First-principles data

PBEsol ΔSCF on r2SCAN+rVV10 geometries predicts that a Hf atom (in C9H21HfO3; bonded to 3 O, and to 2 O of the surface) of the adsorbed product of the step O-H* + Hf(OiPr)4 → O-Hf(OiPr)3* + iPrOH on hydroxylated monoclinic HfO2(-111), with 2.3 terminal OH and 2.3 bridging OH per nm² (coverage 0.76 per nm²) (remark: its lab check passed, but had no case like this; the product may have lower forms; less sure for a transition metal in a compound) has a Hf 4f7/2 BE shift from the substrate signal of -0.06 eV.